Computed values

At the r2SCAN with HSE06 band edges level, Al vacancy in K2LiAlP2 (Ibam) (in the growth that favours it most) (remark: further charges may be stable) shows a defect formation energy at mid-gap of 2.18 eV.
At the r2SCAN+rVV10 with HSE06 band edges level, C on Sb's site in wurtzite InSb (P63mc) (in the growth that favours it most) shows a defect formation energy at mid-gap of 2.82 eV.
At the r2SCAN+rVV10 with HSE06 band edges level, N on Se's site in As2Se3 (Pnma) (site 4c at 0.21 0.25 0.31, in the growth that favours it most) (remark: further charges may be stable; The perfect crystal gains by a distortion that a defect or a carrier set off in another calculation, so it is probably unstable at 0 K, and these numbers are for the undistorted form) shows a defect formation energy at mid-gap of 2.38 eV.
According to r2SCAN with HSE06 band edges, the point defect Al_i in CuAu-ordered CuAlS2 (growth conditions most conducive to defect formation) has a defect formation energy at mid-gap of 4.65 eV.
According to r2SCAN with HSE06 band edges, the point defect N_O in CaAu2O4 (I4_1/a, tetragonal) (equilibrated with the crystal's decomposition phases) has a defect formation energy at mid-gap of 3.71 eV.
At the r2SCAN with HSE06 band edges level, the point defect Li_Zn in cubic spinel ZnIn2O4 (growth conditions most conducive to defect formation) (remark: further charges may be stable) shows a defect formation energy at mid-gap of 1.27 eV.
According to r2SCAN with HSE06 band edges, the point defect S_Zn in MgZnS2 (P-4m2, tetragonal) (growth conditions most conducive to defect formation) has a defect formation energy at mid-gap of 2.18 eV.
According to r2SCAN with HSE06 band edges, Ce on Zr's site in Mg4ZrN4 (P-1) (in the growth that favours it most) has a defect formation energy at mid-gap of 0.30 eV.